DFT results

Q: What does DFT-r2SCAN give for tetragonal HfSc2Au [P4/mmm]?
A: The E_f is -0.41 eV per atom.

Task: estimate the HSE06+D3(BJ) result for monoclinic TaNbCSe2 [C2/m].
Answer: volume per atom 16.2 Å³ per atom

Task: estimate the DFT-PBEsol result for cubic ScRuNiSn [F-43m].
Answer: volume per atom 15.4 Å³ per atom

Task: estimate the BLYP result for RuCuP [F-43m].
Answer: E_f -0.11 eV per atom

Task: estimate the MACE-MPA-0 (machine-learned potential) result for tetragonal HfRh2Fe [P4/mmm] (remark: not the ground state).
Answer: lowest zone-center optical phonon frequency (negative if imaginary) 97.23 1/cm

Q: What does DFT (LDA) give for trigonal Ge2In2STe4 [P-3m1] (in the Sn2In2STe4 lattice)?
A: The lowest zone-center optical phonon frequency (negative if imaginary) is -126.9 1/cm.

Q: What does AM05 give for tetragonal Na2CdGeS4 [I-4] (remark: doubtful)?
A: The hole effective mass mh* harmonically averaged over directions is 1.372 mₑ.

Q: What does DFT-HSE06 give for tetragonal Hf3Fe2Ni [P4/mmm] (+2% [100] uniaxial strain)?
A: The computed energy gap is 0.00 eV.